[r2SCAN+D3(BJ)-ATM] CdSnPAs in I212121: harmonic mean of the directional hole effective masses = 0.089 m0
[r2SCAN] rhombohedral scandium aluminum nitride (ScAlN₂) in R3m, pressure: 4 GPa (remark: doubtful): harmonic mean of the directional hole effective masses = 3.930 m0
[r2SCAN+D3(BJ)] orthorhombic magnesium titanium oxide (MgTiO₃) in Cmcm: harmonic mean of the directional hole effective masses = 0.788 m0
[r2SCAN] cubic strontium magnesium silicide (SrMg₃Si₂) in Pn-3m (remark: doubtful: the gap is so narrow that the bands may be inverted): harmonic mean of the directional hole effective masses = 0.731 m0
[SG4] tetragonal Sn₂ZrGeO₈ in I-4: harmonic mean of the directional hole effective masses = 2.812 m0
[r2SCAN] tetragonal sodium potassium sulfide (NaK₃S₂) in P-4m2: harmonic mean of the directional hole effective masses = 3.409 m0
[MS0] orthorhombic Ga₅N₃O₃ in Pmm2 (remark: doubtful): harmonic mean of the directional hole effective masses = 2.434 m0
[r2SCAN+rVV10] trigonal zirconium titanium tin sulfide (ZrTiSnS₆) in P3m1: harmonic mean of the directional hole effective masses = 0.909 m0
[TASK] monoclinic TiSiO₄ in P2/c (remark: doubtful): harmonic mean of the directional hole effective masses = 1.764 m0
[rSCAN] rhombohedral strontium palladium hydride (SrPdH₂) in R-3m: harmonic mean of the directional hole effective masses = 0.378 m0
[mBEEF] tetragonal magnesium mercury oxide (Mg₄HgO₅) in I4/m (remark: doubtful): harmonic mean of the directional hole effective masses = 1.886 m0
[AM05] monoclinic hafnium zirconium sulfide (Hf₂ZrS₆) in Cm: harmonic mean of the directional hole effective masses = 0.653 m0
[MS-PBEl] tetragonal silver copper titanium selenide (Ag₂Cu₂TiSe₄) in I-42m: harmonic mean of the directional hole effective masses = 0.861 m0
[HLE16] CaSnTe2 in P4/mmm: harmonic mean of the directional hole effective masses = 0.096 m0
[r2SCAN+D3(BJ)] monoclinic Ca₂O₂BrCl in C2/m: harmonic mean of the directional hole effective masses = 2.626 m0, maximum zone-centre vibrational frequency of the computational cell = 888.4 1/cm, mixing energy relative to CaOCl and CaOBr in the C2/m structure = -1.038 meV per atom
[PBEsol] monoclinic ScSrBaSbO₆ in Cm (remark: doubtful): harmonic mean of the directional hole effective masses = 1.675 m0